Calculated properties

As2SeSBr2 (Pm, monoclinic) was studied in rVV10, where its mixing enthalpy with respect to P21/m AsSBr and P21/m AsSeBr equals 2.021 meV per atom.